First-principles data

Calculations on a surface Hf atom (bonded to 4 O and 2 F, and to Cl of the adsorbate; 1.0 Å below the adsorbate-free surface's top heavy atom) beside intact adsorbed ZrCl4 on fluorinated m-HfO₂(001) with 7.6 bridging F/nm² (0.95 nm⁻² coverage) with r2SCAN ΔSCF on r2SCAN+rVV10 geometries (remark: its lab check passed, but had no case like this; one of several forms of this termination; the surface is metastable, as it has a lower form; its calibration, in a metal, may not carry over; less sure for a transition metal in a compound) yield a Hf 4f7/2 core ionization energy (relative to the vacuum level of the surface with no adsorbate, calibrated using one experimental peak) of 22.61 eV.